Task: estimate the PBE0 result for RuSe2 (space group Pnnm, No. 58).
Answer: calculated energy band gap 2.04 eV
Experimentally, RuSe2 (Pa-3) has a band gap of 0.9 eV.

Task: estimate the DFT (LDA) result for Sr2PbTi3O9 (space group P4/mmm, No. 123) (at 4 GPa).
Answer: calculated energy band gap 1.81 eV

Task: estimate the PET-OMat-S (machine-learned potential) result for TiV3Co4Si4 (space group Pm) (-0.8% uniaxial strain along [100]).
Answer: volume 12.3 Å³/atom

Q: What does r²SCAN+D3(BJ) give for HfCl3 (space group P6_3/mcm, No. 193)?
A: The unit cell dimension a is 6.320 Å, the cell length c is 5.910 Å, the crystal density is 4.628 g/cc, the average nearest-neighbour interatomic distance is 2.510 Å, the smallest first-neighbour distance of chlorine is 2.510 Å and the distance from Cl to its farthest first-shell neighbor is 2.510 Å.

Q: What does optB88-vdW give for HT-clinoenstatite MgSiO3?
A: The ΔH_f is -3.09 eV/atom.
Experiment gives MgSiO3 (enstatite, Pbca) a formation enthalpy of -1548.9 kJ/mol (298 K).

Q: What does PBE+D3(BJ) give for WMoS3Te (space group P3m1, No. 156) (-1.5% biaxial strain in the (0001) plane)?
A: The calculated direct band gap is 1.036 eV.

Q: What does PET-OMat-S (machine-learned potential) give for Zn4S2SeTe (space group P3m1, No. 156)?
A: The isotropic shear modulus μ (Hill approximation) is 25.45 GPa, the E_Hill is 66.27 GPa, the stiffness matrix element C11 is 89.36 GPa, the stiffness matrix element C12 is 39.63 GPa, the stiffness matrix element C13 is 34.07 GPa and the stiffness matrix element C33 is 109.2 GPa.

Q: What does DFT-PBEsol give for CuBiV2O7 (space group C2)?
A: The crystal density is 5.527 g/cc, the average nearest-neighbour interatomic distance is 1.785 Å, the unit cell dimension a is 6.873 Å, the b-axis lattice constant is 8.696 Å, the cell length c is 4.932 Å and the lattice parameter β (conventional cell) is 97.52 degrees.

Task: estimate the DFT-PBEsol result for WMoN2 (space group P3m1) (+2.25% uniaxial strain along [0001]).
Answer: average DOS within approximately ±0.2 eV of the Fermi level 0.662 states/eV per atom, energy difference ΔE with respect to the unstrained lattice 8.540 meV atom⁻¹ and uniaxial tensile stress (negative in compression) 10.79 GPa

Task: estimate the PBE+U result for LiAgMnO2 (space group C2/c, No. 15).
Answer: ΔH_f -1.41 eV/atom

Task: estimate the DFT-PBEsol result for B2 InLa.
Answer: stiffness matrix element C44 41.06 GPa, Hill-averaged Poisson ratio 0.321, polycrystalline longitudinal sound velocity 3.420 km s⁻¹, transverse elastic wave velocity in the polycrystal 1.756 km s⁻¹ and elastic Debye temperature θ_D 189.3 K

Task: estimate the r²SCAN+rVV10 result for a nanosheet of GeBiSbTe4 (remark: doubtful).
Answer: IP 4.87 eV